Calculated properties

CdHgMg2S4 (I-42m), Mg vacancy (VMg)
functional: r2SCAN with HSE06 band edges
remark: further charges may be stable
(4+/3+) charge transition level above the VBM: 0.10 eV
(4+/3+) charge transition level below the CBM: 2.48 eV
(3+/2+) charge transition level above the VBM: 0.14 eV
(3+/2+) charge transition level below the CBM: 2.45 eV
(2+/0) charge transition level above the VBM: 0.95 eV
(2+/0) charge transition level below the CBM: 1.63 eV

ZnBaAsF (P4/nmm), K dopant on a Ba site (KBa)
functional: HSE06
(0/-) charge transition level above the VBM: 0.04 eV
(0/-) charge transition level below the CBM: 0.97 eV

B4 ZnO, Cu dopant on a Zn site (CuZn)
functional: HSE06
(+/0) charge transition level above the VBM: 0.20 eV
(+/0) charge transition level below the CBM: 2.33 eV

ZrGeTe4 (Cmc2_1), F dopant on a Te site (FTe), Wyckoff site 4a, x = 0, y = 0.22, z = 0.42
functional: HSE06
remark: further charges may be stable
(+/0) charge transition level above the VBM: 0.72 eV
(+/0) charge transition level below the CBM: 0.02 eV

Sn2RuNiNb2 (I-42d), Sn vacancy (VSn)
functional: r2SCAN with HSE06 band edges
remark: further charges may be stable
(2+/+) charge transition level above the VBM: 0.27 eV
(2+/+) charge transition level below the CBM: 0.30 eV
(+/0) charge transition level above the VBM: 0.37 eV
(+/0) charge transition level below the CBM: 0.20 eV

TiMg4N4 (P-1), H interstitial (H_{i})
functional: DD-RSH-CAM
(+/-) charge transition level above the VBM: 2.52 eV
(+/-) charge transition level below the CBM: 0.73 eV

GaInZnO4 (R3m), Ge dopant on a Zn site (GeZn)
functional: HSE06
remark: further charges may be stable
(2+/+) charge transition level above the VBM: 2.92 eV
(2+/+) charge transition level below the CBM: 0.11 eV
(+/0) charge transition level above the VBM: 3.00 eV
(+/0) charge transition level below the CBM: 0.03 eV

C7H6Cl2N4 (P2_1/c), S dopant on a Cl site (SCl), Wyckoff position 4e at (0.39, 0.1, 0.78)
functional: HSE06
(+/0) charge transition level above the VBM: 0.69 eV
(+/0) charge transition level below the CBM: 2.96 eV
(0/-) charge transition level above the VBM: 2.27 eV
(0/-) charge transition level below the CBM: 1.38 eV